DFT results

r2SCAN predicts that rhombohedral Al₂Zr₂Si₂C₅ in R3̄m has a length of lattice vector a of 3.281 Å and a unit-cell edge length c of 40.60 Å.

r²SCAN+rVV10 gives Bi substituting for Sb in Sn2Sb2Te5 in P-3m1 (1 in 8) a substitution energy E_sub of -0.34 eV.

rev-vdW-DF2 gives monoclinic PtSn₂NbS₈ in P2/m a DOS near E_F (about ±0.4 eV) of 0.292 states/eV per atom.

PET-OMat-S (machine-learned potential) predicts that Co8InGaAl6 in Fmmm has a heat of formation of -0.43 eV atom⁻¹.

PBEsol+DMFT gives cubic RuCaSr₂O₆ in Fm3̄m (remark: not the ground state) a largest long-lived d-shell local moment in the paramagnetic state of 1.305 μ_B, a largest instantaneous d-shell moment m_inst of 2.046 μ_B and a quasiparticle mass enhancement of 2.129.

HSE03+SOC predicts that the (100) tetragonal Ga₂AuPd₂ surface in P4/mbm (7.1 Å film) (remark: doubtful) has a DOS near E_F (about ±0.2 eV) of 0.410 states/eV per atom.

HSE06 gives the V_Te⁰ defect (site 2 of 5) in monoclinic Hg₄MgTe₅ in Cm (30-atom cell, from the pure elements) (remark: doubtful: it includes the strain energy of another functional's geometry) an E_form of 1.54 eV.

r2SCAN predicts that orthorhombic In₃AlTi₆Hf₆ in Fmm2 has a heat of formation of -0.17 eV atom⁻¹.

PBEsol gives the (112̄0) hexagonal V₂SiN₂S₂ surface in P6̄m2 (6.0 Å film) an ionization energy of 5.53 eV.

PBEsol gives Sc4ZrN5 in Immm a heat of formation of -2.09 eV atom⁻¹.

r²SCAN+D3(BJ) gives the Ta_Hf defect in trigonal TiZrHfTe₆ in P3m1 (1 in 4) a substitution energy E_sub of 1.93 eV.

PBEsol gives the (112̄0) rhombohedral CuO₂Br surface in R3̄m (9.4 Å film) an E_surf of 0.53 J/m^2.